DFT results

According to PBE+D3, Cd1 Mg1 Te4 Zn2 (#6) has a hole effective mass (harmonic mean over directions) of 0.237 m_0.
According to DFT-LDA, h-BN (#194) (remark: doubtful) has a hole effective mass (harmonic mean over directions) of 0.918 m_0.
According to PBE+D3(BJ), Mg1 Sb1 Se3 (#148) has a hole effective mass (harmonic mean over directions) of 0.914 m_0.
In experiments on MgSe (rock salt, Fm-3m), the melting point is 1560 K. At the DFT (r2SCAN) level, wurtzite MgSe (#186) shows a hole effective mass (harmonic mean over directions) of 0.625 m_0 and a m.p. of 1633 K.